Simulation summary

HSE06+rVV10 on r2SCAN+rVV10 geometries predicts that lone indium adatom on suspended monolayer 1H-WSe₂ with a tungsten monovacancy (remark: the same calculation in r2SCAN+rVV10 missed its lab check) has a binding energy at the most stable site, relative to the free atom (positive = bound) of 4.97 eV, an energy at the penetration transition state, referenced to the free atom of -2.79 eV, an energy at the most stable site relative to an adatom on the pristine sheet of -4.10 eV and an energy at the top of the pass-through path measured from the adatom state on the pristine monolayer of -1.92 eV. r2SCAN+rVV10 gives one Na atom on free-standing graphene with a divacancy (remark: this method missed its lab check) a binding energy at the most stable site, relative to the free atom (positive = bound) of 2.03 eV, an energy at the penetration transition state, referenced to the free atom of 2.04 eV, an energy at the most stable site relative to bulk Na of -0.89 eV, an energy of the penetration transition state referenced to bulk Na of 3.17 eV, an energy at the most stable site relative to an adatom on the pristine sheet of -1.10 eV and an energy at the top of the pass-through path measured from the adatom state on the pristine monolayer of 2.97 eV. RPBE on r2SCAN+rVV10 geometries gives one Mo atom on free-standing pristine monolayer h-BN, at 4% biaxial tension (remark: the same calculation in r2SCAN+rVV10 missed its lab check) a binding energy at the most stable site, relative to the free atom (positive = bound) of -0.12 eV and an energy at the penetration transition state, referenced to the free atom of 4.54 eV. r2SCAN+rVV10 gives Ru single atom on free-standing 1L 1T-PtSe₂ with one V_Pt (remark: this method missed its lab check; a much deeper state that heals the lattice may be missing; a lower state that displaces an atom of the sheet isn't counted) a binding energy at the most stable site, relative to the free atom (positive = bound) of 6.43 eV, an energy at the most stable site relative to bulk Ru of 0.24 eV and an energy at the most stable site relative to an adatom on the pristine sheet of -3.40 eV. r2SCAN+rVV10 gives single Mo atom on freestanding pristine monolayer MoTe₂ in the 1H phase (remark: this method missed its lab check) a binding energy at the most stable site, relative to the free atom (positive = bound) of 3.81 eV, an energy at the penetration transition state, referenced to the free atom of 0.02 eV, an energy at the most stable site relative to bulk Mo of 2.18 eV and an energy of the penetration transition state referenced to bulk Mo of 6.02 eV. r2SCAN+rVV10 gives single W atom on free-standing ML h-BN with an B-rich 5-7 tilt grain boundary (B-B bonds, misorientation 21.8°) (remark: this method missed its lab check) a binding energy at the most stable site, relative to the free atom (positive = bound) of 0.96 eV, an energy at the penetration transition state, referenced to the free atom of 0.68 eV, an energy at the most stable site relative to bulk W of 7.40 eV, an energy of the penetration transition state referenced to bulk W of 9.04 eV, an energy at the most stable site relative to an adatom on the pristine sheet of -0.62 eV and an energy at the top of the pass-through path measured from the adatom state on the pristine monolayer of 1.03 eV. RPBE on r2SCAN+rVV10 geometries predicts that individual Au atom on a free-standing graphene membrane with one C vacancy, its 3 undercoordinated neighbours replaced by N (remark: the same calculation in r2SCAN+rVV10 missed its lab check) has a binding energy at the most stable site, relative to the free atom (positive = bound) of 0.63 eV, an energy at the penetration transition state, referenced to the free atom of 2.80 eV, an energy at the most stable site relative to an adatom on the pristine sheet of -0.84 eV and an energy at the top of the pass-through path measured from the adatom state on the pristine monolayer of 2.59 eV. r2SCAN predicts that the substitutional Mo-Cl pair (both on Cu sites) in cubic copper (Cu) (Fm3̄m, #225) (108-site supercell) (remark: this method missed its lab check on indium's pairs in Cu and Ag) has a binding energy E_b in the most energetically favorable arrangement identified (positive values indicate attraction) of 0.103 eV. HSE06+rVV10 on r2SCAN+rVV10 geometries gives one nickel atom on an unsupported 1T-PtSe₂ monolayer with two selenium vacancies, one on each side, at the closest possible distance (remark: the same calculation in r2SCAN+rVV10 missed its lab check) a binding energy at the most stable site, relative to the free atom (positive = bound) of 4.04 eV and an energy at the penetration transition state, referenced to the free atom of -3.08 eV. rev-vdW-DF2 on r2SCAN+rVV10 geometries predicts that an Cd atom adsorbed on free-standing graphene containing a divacancy with 4 N-for-C substitutions around its edge (remark: the same calculation in r2SCAN+rVV10 missed its lab check) has a binding energy at the most stable site, relative to the free atom (positive = bound) of 1.53 eV, an energy at the penetration transition state, referenced to the free atom of -0.73 eV, an energy at the most stable site relative to an adatom on the pristine sheet of -1.39 eV and an energy at the top of the pass-through path measured from the adatom state on the pristine monolayer of -0.59 eV. rev-vdW-DF2 predicts that one Y atom on free-standing monolayer 1H-NbS2 with one S vacancy in the upper face (remark: the same calculation in r2SCAN+rVV10 missed its lab check; a site away from the opening is lower) has a binding energy at the most stable site, relative to the free atom (positive = bound) of 6.41 eV, an energy at the most stable site relative to bulk Y of -2.18 eV and an energy at the most stable site relative to an adatom on the pristine sheet of 0.78 eV. RPBE on r2SCAN+rVV10 geometries predicts that one Y atom on ideal, vacancy-free freestanding monolayer graphene (remark: the same calculation in r2SCAN+rVV10 missed its lab check) has a binding energy at the most stable site, relative to the free atom (positive = bound) of 0.95 eV and an energy at the penetration transition state, referenced to the free atom of 6.97 eV. rev-vdW-DF2 on r2SCAN+rVV10 geometries predicts that one magnesium atom on an unsupported 1T-phase ZrS₂ monolayer with one sulfur vacancy on the upper side (remark: the same calculation in r2SCAN+rVV10 missed its lab check; a site away from the opening is lower) has a binding energy at the most stable site, relative to the free atom (positive = bound) of 1.45 eV and an energy at the most stable site relative to an adatom on the pristine sheet of 0.26 eV. HSE06+rVV10 on r2SCAN+rVV10 geometries predicts that lone titanium adatom on suspended monolayer 1H-MoS₂ with a molybdenum monovacancy (remark: the same calculation in r2SCAN+rVV10 missed its lab check) has a binding energy at the most stable site, relative to the free atom (positive = bound) of 13.05 eV and an energy at the most stable site relative to an adatom on the pristine sheet of -10.83 eV. r2SCAN+rVV10 on rev-vdW-DF2 geometries gives Sc/1H-TaS₂ monolayer with one upper-face S monovacancy (one Sc atom, no substrate) (remark: this method missed its lab check; noisy, as this method makes the sheet falsely magnetic; a site away from the opening is lower) a binding energy at the most stable site, relative to the free atom (positive = bound) of 5.60 eV and an energy at the most stable site relative to an adatom on the pristine sheet of 0.66 eV. r2SCAN predicts that the Al_Mo–F_Mo pair (with F off-center) in cubic molybdenum (Mo) (Im3̄m, #229) (108-site supercell, 1.91 Å apart, on lattice sites 3.15 Å apart, sharing 4 host neighbours, F beside 4 Mo) (remark: this method missed its lab check on indium's pairs in Cu and Ag; may include binding to the vacancy beside F) has a binding energy (positive for attraction) of 0.076 eV.